Simulation summary

Formula  Case  Theory  Remark  Result
rutile GeO₂ (P42/mnm) doped with Hf on 4.17% of the Ge sites (1.5×10²¹ cm⁻³)  periodic array of neutral dopants, at the undoped r2SCAN lattice  r2SCAN meta-GGA  not checked against measurements  mean linear strain ε_lin if the fixed-cell constraint were released 0.480 %; lattice strain Δc/c₀ at zero stress 0.559 %; lattice strain perpendicular to the c axis upon cell relaxation 0.440 %; (Δa/a)/N_dopant 3.21 Å^3; theoretical ΔEg from dopant-induced strain only -0.203 eV
BP (space group F-43m) doped with Se to 1.3×10²¹ cm⁻³ (3.12% substitution of P)  periodic array of neutral dopants, at the undoped r2SCAN lattice  r2SCAN meta-GGA  not checked against measurements  mean linear strain ε_lin if the fixed-cell constraint were released 0.182 %; (Δa/a)/N_dopant 1.36 Å^3; theoretical ΔEg from dopant-induced strain only 0.008 eV
InSb (F-43m) at a substitutional N doping level of 2.3×10²⁰ cm⁻³ (Sb-site dopant fraction x = 1.56%)  periodic array of neutral dopants, at the undoped r2SCAN+rVV10 lattice  r2SCAN meta-GGA  not checked against measurements  mean linear strain ε_lin if the fixed-cell constraint were released -0.373 %; (Δa/a)/N_dopant -16.54 Å^3; theoretical ΔEg from dopant-induced strain only 0.068 eV
cubic SrTiO3 (Pm-3m) with W on 12.5% of the Ti sites (2.1×10²¹ cm⁻³)  periodic array of neutral dopants, at the undoped r2SCAN lattice  r2SCAN meta-GGA  not checked against measurements  mean linear strain ε_lin if the fixed-cell constraint were released 0.320 %; (Δa/a)/N_dopant 1.53 Å^3; theoretical ΔEg from dopant-induced strain only -0.022 eV
GaSb (F-43m) at a substitutional C doping level of 5.5×10²⁰ cm⁻³ (Ga-site dopant fraction x = 3.12%)  periodic array of neutral dopants, at the undoped r2SCAN+rVV10 lattice  r2SCAN meta-GGA  -  mean linear strain ε_lin if the fixed-cell constraint were released -0.417 %; (Δa/a)/N_dopant -7.59 Å^3
InGaZnO4 (R3m) with S on 2.78% of the O sites (1.4×10²¹ cm⁻³)  crystal with Ga and Zn in separate layers, periodic array of neutral dopants, site beside 1 Ga and 3 Zn, at the undoped r2SCAN lattice, site symmetry m  r2SCAN meta-GGA  not checked against measurements; another form is close in energy, and other methods may prefer it  mean linear strain ε_lin if the fixed-cell constraint were released 0.535 %; lattice strain Δc/c₀ at zero stress 0.919 %; lattice strain perpendicular to the c axis upon cell relaxation 0.343 %; (Δa/a)/N_dopant 3.92 Å^3; theoretical ΔEg from dopant-induced strain only -0.072 eV
W-substituted R3m InGaZnO₄ (In-site fraction 4%, dopant density 4.9×10²⁰ cm⁻³)  crystal with Ga and Zn in separate layers, periodic array of neutral dopants, at the undoped r2SCAN lattice, site symmetry 3m  r2SCAN meta-GGA  not checked against measurements  mean linear strain ε_lin if the fixed-cell constraint were released 0.028 %; lattice strain Δc/c₀ at zero stress 0.009 %; lattice strain perpendicular to the c axis upon cell relaxation 0.038 %; (Δa/a)/N_dopant 0.58 Å^3; theoretical ΔEg from dopant-induced strain only -0.003 eV
aluminum-doped cubic-phase ZnS (F-43m) (Al on 3.12% of Zn sites, 8.0×10²⁰ Al atoms per cm³)  periodic array of neutral dopants, at the undoped r2SCAN lattice  r2SCAN meta-GGA  not checked against measurements; rough, as the carriers share unlike valleys  mean linear strain ε_lin if the fixed-cell constraint were released 0.267 %; (Δa/a)/N_dopant 3.35 Å^3; theoretical ΔEg from dopant-induced strain only -0.037 eV
α-Ga₂O₃ (R-3c) with 1.56 at.% of the Ga sublattice occupied by In (6.5×10^20 cm^-3)  periodic array of neutral dopants, at the undoped r2SCAN lattice  r2SCAN meta-GGA  not checked against measurements  mean linear strain ε_lin if the fixed-cell constraint were released 0.155 %; lattice strain Δc/c₀ at zero stress 0.129 %; lattice strain perpendicular to the c axis upon cell relaxation 0.169 %; (Δa/a)/N_dopant 2.40 Å^3; theoretical ΔEg from dopant-induced strain only -0.053 eV
GaP (F-43m) at a substitutional O doping level of 3.9×10²⁰ cm⁻³ (P-site dopant fraction x = 1.56%)  periodic array of neutral dopants, at the undoped r2SCAN lattice  r2SCAN meta-GGA  not checked against measurements  mean linear strain ε_lin if the fixed-cell constraint were released -0.198 %; (Δa/a)/N_dopant -5.13 Å^3; theoretical ΔEg from dopant-induced strain only -0.010 eV
bulk GaN (P63mc) in which lead occupies 6.25% of the gallium positions (impurity density 2.7×10²¹ cm⁻³)  periodic array of neutral dopants, at the undoped r2SCAN lattice  r2SCAN meta-GGA  not checked against measurements  mean linear strain ε_lin if the fixed-cell constraint were released 1.226 %; lattice strain Δc/c₀ at zero stress 1.549 %; lattice strain perpendicular to the c axis upon cell relaxation 1.064 %; (Δa/a)/N_dopant 4.46 Å^3; theoretical ΔEg from dopant-induced strain only -0.263 eV
W-substituted R3m InGaZnO₄ (Ga-site fraction 6.25%, dopant density 7.7×10²⁰ cm⁻³)  crystal with Ga and Zn in separate layers, periodic array of neutral dopants, at the undoped r2SCAN lattice, site symmetry 3m  r2SCAN meta-GGA  not checked against measurements; another form is close in energy, and other methods may prefer it  mean linear strain ε_lin if the fixed-cell constraint were released 0.301 %; lattice strain Δc/c₀ at zero stress 0.229 %; lattice strain perpendicular to the c axis upon cell relaxation 0.337 %; (Δa/a)/N_dopant 3.93 Å^3; theoretical ΔEg from dopant-induced strain only -0.033 eV
tungsten-doped cubic-phase SrTiO₃ (Pm-3m) (W on 3.7% of Ti sites, 6.2×10²⁰ W atoms per cm³)  periodic array of neutral dopants, at the undoped r2SCAN lattice  r2SCAN meta-GGA  not checked against measurements  mean linear strain ε_lin if the fixed-cell constraint were released 0.110 %; (Δa/a)/N_dopant 1.77 Å^3; theoretical ΔEg from dopant-induced strain only -0.007 eV
P-4m2 GaAlAs₂ with 6.8×10²⁰ Te atoms/cm³ occupying 3.12% of the As positions  ordered alloy, periodic array of neutral dopants, at the undoped r2SCAN lattice  r2SCAN meta-GGA  not checked against measurements; rough, as the carriers share unlike valleys  mean linear strain ε_lin if the fixed-cell constraint were released 0.361 %; lattice strain Δc/c₀ at zero stress 0.405 %; lattice strain perpendicular to the c axis upon cell relaxation 0.339 %; (Δa/a)/N_dopant 5.28 Å^3; theoretical ΔEg from dopant-induced strain only -0.036 eV
AlP (space group F-43m) doped with Te to 1.5×10²¹ cm⁻³ (6.25% substitution of P)  periodic array of neutral dopants, at the undoped r2SCAN lattice  r2SCAN meta-GGA  not checked against measurements  mean linear strain ε_lin if the fixed-cell constraint were released 0.596 %; (Δa/a)/N_dopant 3.92 Å^3; theoretical ΔEg from dopant-induced strain only 0.032 eV
ZnTe (F-43m) with Cl on 6.25% of the Te sites (1.1×10²¹ cm⁻³)  periodic array of neutral dopants, at the undoped r2SCAN+rVV10 lattice  r2SCAN meta-GGA  not checked against measurements; rough, as the carriers share unlike valleys  mean linear strain ε_lin if the fixed-cell constraint were released -0.043 %; (Δa/a)/N_dopant -0.38 Å^3; theoretical ΔEg from dopant-induced strain only 0.007 eV
MgZnO₂ (Pmc21) with 12.5% of the Zn sites occupied by Zr (2.6×10²¹ cm⁻³)  ordered alloy, periodic array of neutral dopants, at the undoped r2SCAN lattice  r2SCAN meta-GGA  not checked against measurements; the host is distorted throughout the cell  mean linear strain ε_lin if the fixed-cell constraint were released 0.895 %; lattice strain along a if the cell were freed 0.782 %; fractional change in lattice parameter b upon cell relaxation 0.591 %; lattice strain Δc/c₀ at zero stress 1.313 %; (Δa/a)/N_dopant 3.38 Å^3; theoretical ΔEg from dopant-induced strain only -0.091 eV
AlAs (space group F-43m) doped with Zn to 1.4×10²¹ cm⁻³ (6.25% substitution of Al)  periodic array of neutral dopants, at the undoped r2SCAN lattice  r2SCAN meta-GGA  not checked against measurements  mean linear strain ε_lin if the fixed-cell constraint were released -0.029 %; (Δa/a)/N_dopant -0.21 Å^3; theoretical ΔEg from dopant-induced strain only -0.001 eV
HfS₂:As (space group P-3m1) with As substituting 1.04% of S, [As_S] = 3.1×10²⁰ cm⁻³  bulk layered crystal, periodic array of neutral dopants, at the undoped r2SCAN+rVV10 lattice  r2SCAN+rVV10  not checked against measurements  mean linear strain ε_lin if the fixed-cell constraint were released -0.007 %; lattice strain Δc/c₀ at zero stress -0.197 %; lattice strain perpendicular to the c axis upon cell relaxation 0.088 %; (Δa/a)/N_dopant -0.22 Å^3; theoretical ΔEg from dopant-induced strain only -0.003 eV
rutile GeO₂ (P42/mnm) doped with Ta on 4.17% of the Ge sites (1.5×10²¹ cm⁻³)  periodic array of neutral dopants, at the undoped r2SCAN lattice  r2SCAN meta-GGA  not checked against measurements  mean linear strain ε_lin if the fixed-cell constraint were released 0.470 %; lattice strain Δc/c₀ at zero stress 0.764 %; lattice strain perpendicular to the c axis upon cell relaxation 0.323 %; (Δa/a)/N_dopant 3.15 Å^3; theoretical ΔEg from dopant-induced strain only -0.215 eV
AlAs (F-43m) with Si on 3.12% of the Al sites (6.8×10²⁰ cm⁻³)  periodic array of neutral dopants, at the undoped r2SCAN lattice  r2SCAN meta-GGA  not checked against measurements  mean linear strain ε_lin if the fixed-cell constraint were released -0.120 %; (Δa/a)/N_dopant -1.75 Å^3; theoretical ΔEg from dopant-induced strain only -0.005 eV